## orthorhombic ZrPd<sub>2</sub>Si<sub>2</sub> [#36], (010) surface plane, t<sub>film</sub> = 11.2 Å
GAM results
calculated band gap: 0.00 eV